Simulation summary

OH-terminated amorphous SiO<sub>2</sub> (4.1 OH nm⁻²), band of the torsion of OH bonded to Si (one mode per cell) at the reacting site after the step O-H* + Si(nPr)(OMe)3 → O-Si(nPr)(OMe)2* + MeOH, simulation cell of 1.5 nm²
functional: PBEsol
remark: such values missed their lab check in r2SCAN+rVV10; one small patch, and a learned potential made the glass; the product may have lower forms; less sure, as it couples to atoms that were held
harmonic vibrational frequency: 723 cm-1

Al interstitial in a-La<sub>2</sub>Si<sub>2</sub>O<sub>7</sub>, charge state q = +3, electron chemical potential at midgap, average over the cells' most stable sites
functional: DD-PBE0 on r2SCAN geometries
remark: not checked against measurements; a learned potential made the glass
solution energy (atomic Al reference): -7.15 eV

a-InGaZnO<sub>4</sub> obtained at a quenching rate of 3 K ps⁻¹, O atom (bonded to 2 In and 1 Ga; 2.87 Å from the defect) at an O vacancy (charge +2; the missing O was bonded to 2 Ga and 2 Zn; nearest metals Ga at 2.1 Å, Zn at 2.2 Å, Zn at 2.3 Å, Ga at 2.3 Å and In at 3.4 Å)
functional: r2SCAN
remark: not checked against measurements; a learned potential made the glass; without the cell's charged background, about 0.2 eV higher per unit of positive charge; with the core hole its sign may differ
O 1s BE shift (initial state only) vs. mean O BE of the defect-free film: 0.10 eV
initial-state O 1s core-level shift (CLS) from the same atom's binding energy in the pristine structure: 0.18 eV

BaHg intermetallic [Pm-3m], geometry optimized at the r²SCAN level
functional: PBEsol + Boltzmann transport with a constant mean free path
remark: the same calculation in r2SCAN missed its lab check; the mean Hall coefficient's sign depends on the scattering that is assumed
normal Hall coefficient at 295 K (low field, negative for n-type conduction): 1.89 ×10⁻¹⁰ m³/C